Calculated properties

Calculations on B19 TiAu martensite (biaxial ε_∥ = -1%, (100) plane) with GGA-PBEsol (remark: without LO-TO splitting) yield a maximum zone-center phonon frequency (no LO-TO splitting) of 240 cm^-1.
With GGA-PBEsol, we obtain for trigonal InGaPSb (P3m1, no. 156) (biaxial ε_∥ = -1%, (0001) plane) (remark: without LO-TO splitting) a maximum zone-center phonon frequency (no LO-TO splitting) of 308 cm^-1.
With HSE, we obtain for ScCdPd4 (F-43m) (on the lattice of ScCdNi4) (remark: without LO-TO splitting) a maximum zone-center phonon frequency (no LO-TO splitting) of 501 cm^-1.
Calculations on cubic PtIrAl2 (Fm-3m, no. 225) with GGA-PBEsol (remark: without LO-TO splitting) yield a maximum zone-center phonon frequency (no LO-TO splitting) of 324 cm^-1.
Calculations on orthorhombic Zn2HfO4 (Cmmm, no. 65) with LDA (remark: without LO-TO splitting) yield a maximum zone-center phonon frequency (no LO-TO splitting) of 702 cm^-1.
Calculations on rhombohedral Cd3PbSe4 (R3m, no. 160) (in the Cd3HgSe4 lattice) with GGA-PBEsol (remark: without LO-TO splitting) yield a maximum zone-center phonon frequency (no LO-TO splitting) of 212 cm^-1.
With rev-vdW-DF2, we obtain for C54 RuAl2 (remark: without LO-TO splitting) a maximum zone-center phonon frequency (no LO-TO splitting) of 457 cm^-1.
Calculations on rhombohedral Ga4Al3Sb4As3 (R3m, no. 160) with MACE-MPA-0 (machine-learned potential) (remark: without LO-TO splitting) yield a maximum zone-center phonon frequency (no LO-TO splitting) of 324 cm^-1.
With r²SCAN, we obtain for tetragonal KAgO (P4/nmm, no. 129) (remark: without LO-TO splitting) a maximum zone-center phonon frequency (no LO-TO splitting) of 334 cm^-1.
With GGA-PBEsol, we obtain for tetragonal K2Na2SeTe (P4mm, no. 99) (remark: without LO-TO splitting) a maximum zone-center phonon frequency (no LO-TO splitting) of 199 cm^-1.
Calculations on NiB (Cmcm) with r²SCAN (remark: without LO-TO splitting) yield a maximum zone-center phonon frequency (no LO-TO splitting) of 796 cm^-1.
With MACE-MPA-0 (machine-learned potential), we obtain for Mg2NbPd3 (P4/mmm) (-1% biaxial strain in the (100) plane) (remark: without LO-TO splitting) a maximum zone-center phonon frequency (no LO-TO splitting) of 279 cm^-1.
With r2SCAN+D3(BJ), we obtain for rhombohedral CaAgSeI (R-3m, no. 166) (in the CaAgTeI lattice) (remark: without LO-TO splitting) a maximum zone-center phonon frequency (no LO-TO splitting) of 219 cm^-1.
With r²SCAN, we obtain for MgCd2Zn2S5 (Imm2) (+1% biaxial strain in the (001) plane, other dimensions held) (remark: without LO-TO splitting) a maximum zone-center phonon frequency (no LO-TO splitting) of 379 cm^-1.
With GGA-PBEsol, we obtain for tetragonal WRuCu2 (I4/mmm, no. 139) (remark: without LO-TO splitting) a maximum zone-center phonon frequency (no LO-TO splitting) of 247 cm^-1.
With r²SCAN, we obtain for Sr3SSe2 (P-3m1) (-0.5% uniaxial strain along [1-100]) (remark: without LO-TO splitting) a maximum zone-center phonon frequency (no LO-TO splitting) of 236 cm^-1.
With HSE12s, we obtain for monoclinic Cd3Zn2Se3STe (Cm, no. 8) (uniaxial strain ε = +2% along [010]) (remark: without LO-TO splitting) a maximum zone-center phonon frequency (no LO-TO splitting) of 297 cm^-1.
Calculations on tetragonal Ni2AuGa (P4/mmm, no. 123) (biaxial ε_∥ = +1.2%, (001) plane) with PET-OMat-S (machine-learned potential) (remark: without LO-TO splitting) yield a maximum zone-center phonon frequency (no LO-TO splitting) of 226 cm^-1.
Calculations on PtZn3 (P4/mmm) with HISS (remark: without LO-TO splitting) yield a maximum zone-center phonon frequency (no LO-TO splitting) of 184 cm^-1.
Calculations on cubic TiCrNiAl (F-43m, no. 216) (uniaxial strain ε = -1.2% along [001]) with GGA-PBEsol (remark: without LO-TO splitting) yield a maximum zone-center phonon frequency (no LO-TO splitting) of 338 cm^-1.
Calculations on tetragonal manganese aluminum (P4/mmm, no. 123) (at 15 GPa) with HISS (remark: doubtful: the cells may differ in a second way, such as a distortion that only some of them made, so their differences needn't come from the stated change; without LO-TO splitting) yield a maximum zone-center phonon frequency (no LO-TO splitting) of 343 cm^-1.
With GGA-PBEsol, we obtain for monoclinic CdZn5SSe5 (Cm, no. 8) ([001]–[010] shear strain: +1.2%) (remark: without LO-TO splitting) a maximum zone-center phonon frequency (no LO-TO splitting) of 307 cm^-1.
Calculations on MoNb4CN4 (P3m1) with GGA-PBEsol (remark: without LO-TO splitting) yield a maximum zone-center phonon frequency (no LO-TO splitting) of 690 cm^-1.
With HISS, we obtain for cubic Au2In (Fd-3m, no. 227) (remark: without LO-TO splitting) a maximum zone-center phonon frequency (no LO-TO splitting) of 210 cm^-1.